A Cl atom (bonded to W) of intact adsorbed WCl6 on OH-terminated m-HfO₂(-111) (terminal OH: 2.3 nm⁻², bridging OH: 2.3 nm⁻²) (coverage 0.76 × 10¹⁴ cm⁻²) was studied in r2SCAN on r2SCAN+rVV10 geometries (remark: at best metastable, as a reacted form is lower; a bond of the surface opens; less sure, as electrons probably drifted into a level that the hole pulls down), where its Bader charge of Cl (with the core hole, counting its charge) equals 0.10 e and its adsorbate's gain of Bader electrons with the core hole (which overstates the charge transfer) equals 0.29.